{"compound": "MgNi2H3", "space_group": "Cmce", "system": "(110) surface, 8.0 Å thick film", "method": "r2SCAN+rVV10", "density of states within about 0.2 eV of the Fermi level [states/eV per atom]": 0.286}
{"compound": "BaPtAuBiSb", "space_group": "P21/m", "system": "(010) surface, 4.8 Å thick film", "method": "HSE06", "density of states within about 0.2 eV of the Fermi level [states/eV per atom]": 0.367}
{"compound": "V11Co", "space_group": "Immm", "system": "(001) surface, 6.1 Å thick film", "method": "r²SCAN", "density of states within about 0.2 eV of the Fermi level [states/eV per atom]": 1.575}
{"compound": "Y3ScIn4", "space_group": "P4/mmm", "system": "(110) surface, 5.1 Å film", "method": "r²SCAN", "density of states within about 0.2 eV of the Fermi level [states/eV per atom]": 1.102}
{"compound": "Nb2Fe", "space_group": "I4/mcm", "system": "(100) surface, 6.0 Å thick film", "method": "PBEsol+SOC", "density of states within about 0.2 eV of the Fermi level [states/eV per atom]": 1.290, "largest spin moment on one atom [μB]": 2.051, "largest orbital moment on one atom, in size [μB]": 0.067}
{"compound": "NbNiAl2", "space_group": "I-4m2", "system": "(100) surface, 7.5 Å thick film", "method": "PBEsol", "density of states within about 0.2 eV of the Fermi level [states/eV per atom]": 0.903}
{"compound": "rock-salt InSe", "space_group": "Fm-3m", "system": "(001) surface, 14.5 Å film", "method": "PBEsol", "density of states within about 0.2 eV of the Fermi level [states/eV per atom]": 0.434}
{"compound": "LaSc5Al4", "space_group": "P4/mmm", "system": "(101) surface, 13.2 Å thick film", "method": "HSE06", "density of states within about 0.2 eV of the Fermi level [states/eV per atom]": 0.606}
{"compound": "Pt2Ni3", "space_group": "I4/mmm", "method": "HSE06", "density of states within about 0.2 eV of the Fermi level [states/eV per atom]": 0.377, "spin polarisation near the Fermi level [%]": -29.97, "largest spin moment on one atom [μB]": 1.186}
{"compound": "Sc5In4Ga", "space_group": "P4/mmm", "method": "MS1", "density of states within about 0.2 eV of the Fermi level [states/eV per atom]": 0.796}
{"compound": "CeSbTe", "system": "(001) film, about 9 Å thick, with Se for the outermost Te", "method": "PBEsol", "density of states within about 0.2 eV of the Fermi level [states/eV per atom]": 3.086, "spin polarisation near the Fermi level [%]": 88.91, "largest spin moment on one atom [μB]": 0.717}
{"compound": "Pd3AuSn", "system": "film with its surfaces parallel to the (001) planes, slab thickness of about 9 Å, surface indexed in the ordered cell", "method": "HISS", "density of states within about 0.2 eV of the Fermi level [states/eV per atom]": 0.338}
{"compound": "SrLa2Cu6", "system": "film with its surfaces parallel to the (10-10) planes, ~13 Å slab cut parallel to the {11-20} planes of the hexagonal parent structure", "method": "WC", "density of states within about 0.2 eV of the Fermi level [states/eV per atom]": 0.733}
{"compound": "PtBi2Se", "space_group": "R-3m", "system": "(11-20) surface, 7.9 Å thick film", "method": "PBEsol", "density of states within about 0.2 eV of the Fermi level [states/eV per atom]": 0.500}
{"compound": "NbIr2Cu", "space_group": "I4/mmm", "system": "(100) surface, 7.9 Å thick film", "method": "optB86b-vdW", "density of states within about 0.2 eV of the Fermi level [states/eV per atom]": 0.904}
{"compound": "Ta3Ru4Al", "space_group": "P4/mmm", "system": "(110) surface, 8.6 Å film", "method": "PBEsol", "density of states within about 0.2 eV of the Fermi level [states/eV per atom]": 0.663}